First-principles data

With PBE0-D3(BJ)/SMD//B3LYP-D4 with no outer waters, we obtain for the reaction [Ru(C$_{2}$H$_{4}$NO$_{2}$)(H$_{2}$O)$_{4}$]⁺ + C$_{2}$H$_{4}$NO$_{2}$⁻ ⇌ [Ru(C$_{2}$H$_{4}$NO$_{2}$)$_{2}$(H$_{2}$O)$_{2}$] + 2 H$_{2}$O in aqueous solution (ligand, in any protonation state: glycinate) (remark: the same calculation in ωB97M-V/SMD missed its lab check; the method's mean absolute error on like measurements is 10.0 log units) a log10 of the binding constant at 25 °C of 16.6.

With PBEsol ΔSCF on r²SCAN+rVV10 geometries, we obtain for a C atom (in C3NiO3; bonded to O and Ni, and to 3 W of the surface; one of 2 alike) of the adsorbed product of the step Ni(CO)4 → Ni(CO)3* + CO* on pristine W(110) (adsorption density 0.88 nm⁻²) (remark: not checked against measurements; the product may have lower forms) a core-level C 1s binding-energy shift (relative to C bonded to O and Ni in gaseous Ni(CO)4, after adding the adsorbate-free surface's work function) of -4.23 eV.

With DFT-r2SCAN, we obtain for an O atom (bonded to 1 In, 1 Ga and 1 Zn; 3.45 Å from the defect) at interstitial H (charge -1; as a hydroxyl; nearest metals Ga at 2.6 Å, In at 2.7 Å, In at 2.8 Å, In at 3.0 Å and In at 3.4 Å) in a-InGaZnO (In:Ga:Zn = 3:2:1) (remark: not checked against measurements; a learned potential made the glass; it may ionize in a larger cell; metals trap two of the electrons, and in HSE06 such forms are almost never as stable as charge +1; without the cell's charged background, about 0.2 eV higher per unit of positive charge; with the core hole its sign may differ) an initial-state O 1s binding-energy shift (relative to its element's mean in the defect-free film) of -0.48 eV and an initial-state O 1s binding-energy shift (relative to the same atom without the defect) of -0.34 eV.

With DFT-HSE06, we obtain for the $\mathrm{Mn_{Sn}}$ defect in cassiterite (SnO$_{2}$) (N↑ − N↓ equivalent to 4 μB at q = +1 and 3 μB at q = 0) (remark: from an extrapolated curve; such values missed their lab check) a relaxation energy (charge +1, from the geometry of charge 0) of 0.94 eV and a Huang Rhys factor (charge +1, from the geometry of charge 0) of 27.

With harmonic transition-state theory on rev-vdW-DF2, we obtain for Ir(acac)(CO)$_{2}$(ads) → Ir(CH$_{3}$C(O)CC(CH$_{3}$)O)(CO)$_{2}$(ads) + H(ads) on Ir(211) at a preadsorbed Al coverage of 4.4 nm⁻² (1.82 nm² cell, acac: acetylacetonate) (remark: this method missed its lab check on clean surfaces' barriers; only an estimate, as no saddle converged; may be too fast, as any rise to the separated fragments isn't counted) a log10 of the reaction probability per collision from the gas (300 °C) of 0.0.

Calculations on diffusion of the O interstitial or interstitialcy along the (10-12) twin boundary in WC-type TaN with DFT-PBEsol (remark: not checked against measurements) yield a migration barrier (along [1-210]) of 1.39 eV, a migration barrier (along [10-1-1]) of 3.98 eV, a migration barrier in the easiest direction minus the bulk's of -2.20 eV and a migration barrier in the easiest direction minus the bulk's, plus the segregation energy of -5.58 eV.

Calculations on wurtzite AlN with Ca on 8.33% of the cation sites and Hf on 8.33% of the cation sites ((0001) film at -1% biaxial strain, one quasi-random Al40Ca4Hf4N48 cell, lowest unconstrained path found for polarization reversal in 48 formula units) with DFT-r2SCAN (remark: not checked against measurements) yield a switching barrier of 72.4 meV per formula unit.

Calculations on gaseous cyclo[C(CO)CHCHCHCH] (10 Pa in 100 Pa of N2) with unimolecular rate theory on ωB97M-V//PBE0-D3(BJ) (remark: this method missed its lab check on main-group rates; faster routes may be missing; the fastest channel needs a change of spin, so may be far slower) yield a log10 of an upper bound on the total one-step unimolecular decomposition rate in s⁻¹ (100 °C) of -23.2, a log10 of an upper bound on the total one-step unimolecular decomposition rate in s⁻¹ (200 °C) of -14.4, a log10 of an upper bound on the total one-step unimolecular decomposition rate in s⁻¹ (300 °C) of -8.6, a log10 of an upper bound on the total one-step unimolecular decomposition rate in s⁻¹ (400 °C) of -4.7 and a temperature at which an upper bound on the total one-step unimolecular decomposition rate reaches 0.01 s⁻¹ of 490 °C.

With DD-PBE0 on HSE06 geometries, we obtain for the $\mathrm{Vac_{O}}$–$\mathrm{Si_{Hf}}$ center in HfZrO$_{4}$ (space group No. 7) (polar orthorhombic phase, Hf and Zr in alternate (001) planes, charge -1, spin 1/2, on the O site with 2 Hf and 1 Zr at a mean 2.11 Å, about C1 symmetry, nucleus: Si with 2 O at 1.72 to 1.73 Å, part of the defect and with the most spin) a net spin on the atom (in its Voronoi cell) of 0.463 electrons.

Calculations on oxygen vacancy in amorphous In–Sn–O (In:Sn = 5:1) with HISS (remark: a learned potential made the glass; not checked against measurements) yield a standard deviation over sites of the lowest single-hop barrier (charge +2, the vacancy moves) of 0.49 eV.

Calculations on a surface Zn atom (bonded to 2 F and 2 O, and to O of the adsorbate; 1.0 Å below the adsorbate-free surface's top heavy atom) beside reacted hexafluoroacetylacetone (enol) (split into C5HF6O2 (on Zn) and H (on O)) on fluorinated wurtzite ZnO(10-10), with 11.9 F per nm² (coverage 0.75 per nm²) with HSE06 ΔSCF on r²SCAN+rVV10 geometries (remark: its lab check passed, but had no case like this; the surface is metastable, as it has a lower form; its calibration, in a metal, may not carry over; other products may be lower) yield a core-level Zn 2p3/2 binding energy (from the vacuum level of the adsorbate-free surface, calibrated to one measured line) of 1028.52 eV.

With r²SCAN+rVV10, we obtain for a C atom (bonded to 3 H and C) of intact adsorbed acetic acid on bare zinc-blende ZnS(110) (adsorption density 0.82 nm⁻²) a bond length C-H of 1.09 Å, a bond length C-C of 1.49 Å and a height above the adsorbate-free surface's top heavy atom of 2.8 Å.

With LAK on r²SCAN geometries, we obtain for a Zn atom (bonded to 4 O; 3.39 Å from the defect) (the higher in coupling of 2 such) at an O vacancy holding one H (charge -1; as H on metal; the missing O was bonded to 1 Ga and 2 Zn; nearest metals Ga at 1.8 Å, Zn at 1.9 Å, Zn at 2.5 Å, Ga at 2.9 Å and Zn at 3.4 Å) in amorphous In-Ga-Zn oxide (In:Ga:Zn = 1:3:6) (remark: such values missed their lab check; a learned potential made the glass; it may ionize in a larger cell; metals trap two of the electrons, and in HSE06 such forms are almost never as stable as charge +1) a quadrupole coupling C_Q of ⁶⁷Zn of 20.4 MHz.

Calculations on InSb:Sc (F-43m, N_Sc = 4.5×10²⁰ cm⁻³, 3.12% of In sites) (neutral impurity under periodic boundary conditions, site-symmetry group -43m, cell constrained to the undoped r2SCAN+rVV10 lattice) with DFT-r2SCAN (remark: not checked against measurements) yield a mean nearest-neighbor distance of Sc of 2.832 Å, a displacement of Sc from the lattice site of 0.00 Å and a mean nearest-neighbor distance of the replaced atom in the undoped host of 2.824 Å.

With DD-PBE0 on HSE06 geometries, we obtain for the $\mathrm{Ti_{Hf}}$–$\mathrm{S_{O}}$ center in m-HfO$_{2}$ (q = -1, S = 1/2, 3-fold coordinated O site with a mean Hf–O distance of 2.08 Å, approximate C1 symmetry) a net spin on all the Hf atoms of 0.02 electrons, a net spin on all the O atoms of 0.08 electrons, a net spin on all the S atoms of 0.01 electrons and a net spin on all the Ti atoms of 0.89 electrons.

With rev-vdW-DF2, we obtain for Si_Ge in free-standing puckered monolayer GeS (remark: such values missed their lab check) a transition level above valence band (+1/0) of 0.08 eV, a transition level below conduction band (+1/0) of 1.58 eV and a transition level relative to the vacuum level (+1/0) of -5.08 eV.

With DFT-HSE06, we obtain for a near-interface N dangling bond back-bonded to two Si and one Ga for Si$_{3}$N$_{4}$ on polar GaN faces (a-Si$_{3}$N$_{4}$/GaN(0001) Ga-face, interface 1, 1.3 Å into the a-Si$_{3}$N$_{4}$) (remark: one site in one model; the carrier is trapped on other atoms nearby; this method missed its lab check) a transition level above valence band of GaN (0/-1) of 1.05 eV.

Calculations on polar orthorhombic (Pca21) HfO$_{2}$ with Sc on 6.25% of the cation sites and compensating vacancies on 1.56% of the O sites ((111) layer under equibiaxial strain of -3%, one Hf$_{30}$Sc$_{2}$O$_{63}$ special quasi-random cell, domain-wall-free polarization reversal through the tetragonal phase) with DFT-PBEsol (remark: the same calculation in r2SCAN+rVV10 missed its lab check; real films switch at far lower fields) yield an intrinsic coercive field from the path's steepest slope (forward) of 10.6 MV/cm and an intrinsic coercive field from the path's steepest slope (backward) of 8.4 MV/cm.

With LAK on r²SCAN geometries, we obtain for Mn-doped ZnO (P63mc, 2.78% of Zn sites substituted, 1.2×10²¹ cm⁻³) (periodically repeated neutral dopants, lattice constants fixed at the undoped r2SCAN values, no SOC) (remark: not checked against measurements; other states lie between the host-like edges) a calculated gap between the doped cell's filled and empty bands (at the sampled k-points) of 0.588 eV.

Calculations on an O atom (bonded to 2 In and 2 Zn at 1.99 to 2.16 Å) (the higher in coupling of 2 such) in In-Zn-O in the amorphous phase (In:Zn at. ratio 1:2) (quenched sample no. 3, free of defects) with r²SCAN with semicore states (remark: such values missed their lab check; a learned potential made the glass) yield a quadrupole coupling C_Q of ¹⁷O of 2.41 MHz.

With ωB97M-V/SMD//B3LYP-D4, we obtain for Si–O bond cleavage by H$_{3}$PO$_{4}$ in the low-k organosilicate cluster model Si(CH$_{3}$)F$_{2}$-OSiH$_{3}$ in aqueous solution (3 additional explicit H₂O, etchant at 1 mol L⁻¹, associative reaction path) (remark: this method missed its lab check) a gas-phase electronic part of the Gibbs energy barrier at 25 °C of -74.4 kJ/mol, a continuum solvation part of the Gibbs energy barrier at 25 °C of 76.2 kJ/mol, a zero-point part of the Gibbs energy barrier at 25 °C of 3.6 kJ/mol, a thermal enthalpy part of the Gibbs energy barrier at 25 °C of -5.9 kJ/mol and an entropic (-TΔS) part of the Gibbs energy barrier at 25 °C of 68.8 kJ/mol.

With PBEsol ΔSCF on r²SCAN+rVV10 geometries, we obtain for a C atom (in CH3; bonded to 3 H, and to Ge of the surface) of the adsorbed product of the step InMe3 → InMe2* + Me* on bare Ge(100) in the p(2×2) buckled-dimer reconstruction (adsorption density 0.78 nm⁻²) (remark: not checked against measurements; the product may have lower forms) a core-level C 1s binding-energy shift (relative to C bonded to 3 H and In in gaseous InMe3) of -0.87 eV.

Calculations on CH$_{2}$OH on Ru(0001) in the presence of preadsorbed Cp (1.9 × 10¹⁴ cm⁻²) (simulation cell of 1.59 nm² in the surface plane) with rev-vdW-DF2 (remark: this method missed its lab check on clean surfaces) yield a formation energy (against CH4(g), H2O(g) and H2(g)) of 0.95 eV.

With PBEsol on r²SCAN geometries, we obtain for interstitial Ag in amorphous La$_{2}$Si$_{2}$O$_{7}$ (defect charge +1, E$_{F}$ at mid-gap, mean over cells (lowest-energy site in each)) (remark: not checked against measurements; a learned potential made the glass; the glass settled further in some cells) a solution energy (against bulk Ag) of 1.23 eV and a solution energy (against a free Ag atom) of -1.86 eV.

Calculations on an O atom (bonded to 2 In and 2 Zn; 3.35 Å from the defect) at an O vacancy with one H 3.7 Å away (charge -1; as H on metal; the missing O was bonded to 1 In and 2 Zn; the metals nearest to the vacant site are Zn at 1.7 Å, In at 1.8 Å, Zn at 1.8 Å, Zn at 3.0 Å and In at 3.4 Å) in In-Zn-O in the amorphous phase (In:Zn at. ratio 2:1) with DFT-r2SCAN (remark: such values missed their lab check; a learned potential made the glass; it may ionize in a larger cell; metals trap two of the electrons, and in HSE06 such forms are almost never as stable as charge +1; the sign means little, as η is near 1) yield a quadrupole coupling C_Q of ¹⁷O of 2.33 MHz and a field-gradient asymmetry η of 0.95.

With ωB97M-V//ωB97X-D3(BJ), we obtain for an intermediate of the gas-phase ligand exchange Ta((CH3)3CN)(N(CH3)2)3 + BCl3 → Ta((CH3)3CN)(N(CH3)2)2Cl + BCl2N(CH3)2 (singlet, with both the old and the new bonds) (remark: not checked against measurements) an enthalpy at 298 K relative to the separated reactants of -177.0 kJ/mol.

With DFT-r2SCAN, we obtain for an O atom (bonded to 2 Ga and 2 Zn; 3.78 Å from the defect) at an O vacancy with one H 2.5 Å away (charge -1; as H on metal; the missing O was bonded to 2 In and 2 Zn; the metals nearest to the vacant site are In at 1.7 Å, Zn at 1.8 Å, In at 2.1 Å, Zn at 2.3 Å and Ga at 3.4 Å) in reduced-density amorphous InGaZnO$_{4}$ (ρ = 5.24 g cm⁻³) (remark: such values missed their lab check; a learned potential made the glass; it may ionize in a larger cell; metals trap two of the electrons, and in HSE06 such forms are almost never as stable as charge +1) a quadrupole coupling C_Q of ¹⁷O of -2.99 MHz and a field-gradient asymmetry η of 0.48.

With rev-vdW-DF2//r²SCAN+rVV10, we obtain for the reaction O-H* + TiCl4 → O-TiCl3* + HCl (first ligand exchange) on OH/H$_{2}$O-terminated GaN(0001) in a 3:1 ratio over all outermost Ga atoms (1.05 nm² slab cell) (remark: not checked against measurements; other bonds change too; the polar slab has an unscreened field) an adsorption energy before reaction (negative if bound) of -1.27 eV, a reaction energy (from the separated reactants to the separated products) of -0.75 eV, a reaction energy (from the separated reactants to the adsorbed products, before desorption) of -1.32 eV and a desorption energy of the gaseous product of 0.57 eV.

Calculations on the reaction O-H* + Hf(NEtMe)4 → O-Hf(NEtMe)3* + HNEtMe (first ligand exchange) on a-Ta$_{2}$O$_{5}$ (4.7 OH/nm²) (periodic cell with a 1.27 nm² cross section) with rev-vdW-DF2//r²SCAN+rVV10 (remark: not checked against measurements; one patch of a glass that a learned potential made) yield a reaction energy (from the separated reactants to the separated products) of -2.03 eV, a reaction energy (from the separated reactants to the separated products, at the best site found) of -2.19 eV, a reaction energy (from the separated reactants to the adsorbed products, before desorption) of -2.77 eV and a desorption energy of the gaseous product of 0.73 eV.

Calculations on an ordered monolayer of the carboxylic acid C12H22O2 (R-COOH → RCOO* + ½ H2, R = undec-10-enyl) on pristine Co(0001) with optB88-vdW on rev-vdW-DF2 geometries (remark: this kind of calculation missed its lab check) yield a packing density with the lowest energy per molecule (out of 3.81, 4.76 and 5.44) of 4.76 molecules/nm².

With DFT (LDA), we obtain for the polar Pca2₁ phase of HfO$_{2}$ with 3.12 cat.% Al and 3.12 cat.% V (no applied stress, Hf$_{30}$AlVO$_{64}$ quasirandom supercell (one configuration), homogeneous reversal via polar-spacer layer interchange) (remark: the same calculation in r2SCAN+rVV10 missed its lab check; real films switch at far lower fields) an intrinsic coercive field from the path's steepest slope (forward) of 15.8 MV/cm and an intrinsic coercive field from the path's steepest slope (backward) of 15.7 MV/cm.

Calculations on the aqueous cleavage of the In-O bond of [In(OH)3-OSi(OH)3]⁻ (a cluster model of a silicate of In) by HF2⁻ (3 further explicit waters, etchant at 1 mol/L, a path on which the metal first binds the new group) with PBE0-D3(BJ)/SMD//B3LYP-D4 (remark: this method missed its lab check; continuum solvation is poor at so high a charge; includes the metal's uptake of water; the metal may hold too few waters; forms with a further bridge, which can be much lower, were left out) yield a Gibbs energy of the reactant complex relative to the separated reactants (25 °C) of -7.0 kJ/mol and a Gibbs energy of the third transition state relative to the separated reactants (In-O breaks and 2 H transfers, 25 °C) of 1.0 kJ/mol.